First-principles data

PBE gives GaB<sub>2</sub>As<sub>3</sub>(100) surface (space group #44) (slab thickness = 5.4 Å) a surface energy of 0.86 J/m^2.
r2SCAN predicts that K<sub>3</sub>SbS<sub>4</sub> (space group #217) has a formation energy from the elements of -1.08 eV/atom.
r2SCAN gives a neutral O vacancy (next to 2 Hf and 1 V) in Hf2TiVO8 (space group P1) (36-atom cell) a mean radial shift ⟨Δr⟩ of the defect's first neighbours (negative if inward) of 0.004 Å and a greatest distance moved by any host atom of 0.230 Å.
vdW-DF gives the (001) surface of C49 HfSi2 (space group Cmcm) (7.3 Å film) an E<sub>vac</sub> − E<sub>F</sub> of 4.13 eV. In experiments on HfSi2 (Cmcm), the work function is 4.51 eV (298 K).
HSE06 predicts that the (110) surface of YAl2N3 (space group Cmc21) (5.0 Å film) has a calculated smallest direct gap of 2.519 eV.
r2SCAN predicts that a N atom occupying an O lattice site (N<sub>O</sub>) in alpha-AgGaO<sub>2</sub> (site fraction 1/14) (remark: doubtful: the moment doesn't fit the electron count, so bands are partly filled on this k-mesh) has a total spin magnetic moment of the cell of 0.778 Bohr magnetons and a maximum local spin moment of 0.128 Bohr magnetons.
r2SCAN gives the (100) surface of MnP-type MoAs (space group Pnma) (9.1 Å film) (remark: doubtful: it includes the strain energy of another functional's geometry) a surface energy of 2.18 J/m^2.
MACE-MPA-0 (machine-learned potential) predicts that Ti<sub>3</sub>Nb<sub>3</sub>Al<sub>2</sub>C<sub>4</sub> (space group #156) has a formation energy from the elements of -0.71 eV/atom.